At the r²SCAN+rVV10 level, monoclinic Bi2Ba6SbI3 (C2/m) shows a size of the Sb NMR quadrupolar coupling C_Q of 67.6 MHz and a highest NQR transition frequency for Sb of 20.3 MHz.